Simulation summary

Calculations on a Zn atom (bonded to 4 O; 2.50 Å from the defect) at an O vacancy (charge 0; the missing O was bonded to 1 Ga and 2 Zn; nearest metals Zn at 1.7 Å, Ga at 1.9 Å, Zn at 2.5 Å, Zn at 3.3 Å and Ga at 3.8 Å) in low-density amorphous structure of InGaZnO₄ at 5.53 grams per cubic centimetre with r2SCAN meta-GGA (remark: such values missed their lab check; a learned potential made the glass; it may ionize in a larger cell) yield a ⁶⁷Zn quadrupolar coupling constant C_Q of -31.2 MHz and an electric field gradient asymmetry parameter of 0.43.

With r²SCAN ΔSCF on r²SCAN+rVV10 geometries, we obtain for a Hf atom (in C11H13Hf; bonded to H and 11 C, and to 3 Mo of the surface) of reacted HfCp2Me2 (split into C11H13Hf (on Mo) and CH3 (on Mo)) on clean Mo(110) (coverage 0.89 per nm²) (remark: not checked against measurements; other products may be lower; less sure for a transition metal in a compound) a core-level Hf 4f7/2 binding-energy shift (relative to Hf bonded to 12 C in gaseous HfCp2Me2, after adding the adsorbate-free surface's work function) of -0.87 eV, an initial-state part of the Hf 4f7/2 shift (relative to Hf bonded to 12 C in gaseous HfCp2Me2, after adding the adsorbate-free surface's work function) of 1.64 eV and a final-state (screening) part of the Hf 4f7/2 shift (relative to Hf bonded to 12 C in gaseous HfCp2Me2, after adding the adsorbate-free surface's work function) of -2.51 eV.

Calculations on the reaction O-H* + Ru(EtCp)2 → O-Ru(EtCp)* + EtCpH (Ru(EtCp)2 = bis(ethylcyclopentadienyl)ruthenium) at a full inhibitor layer of ethanol (bound by EtOH + OH* → C2H5O* + H2O; 4.5 per nm²), less one molecule per cell, on hydroxylated monoclinic ZrO2(-111), with 4.5 bridging OH per nm² (1.33 nm² cell, gas at 10 Pa) with transition-state theory on r²SCAN+rVV10 (remark: not checked against measurements; with estimated vibrations) yield a log10 of the net turnover frequency in s⁻¹ at 150 °C, neglecting competing reactions of -19.6, a log10 of the net turnover frequency in s⁻¹ at 250 °C, neglecting competing reactions of -16.2 and a log10 of the net turnover frequency in s⁻¹ at 350 °C, neglecting competing reactions of -13.9.

With RPBE//rev-vdW-DF2, we obtain for the reaction Al(CH3CH(CH2)CH3)2(Cp)* → Al(CH3CH(CH2)CH3)(Cp)* + CH3CH(CH2)CH3* on Al-terminated γ-TiAl(110) (remark: this method puts whole depositions too far uphill) a reaction energy E_rxn, non-interacting separate adsorbates of -0.81 eV.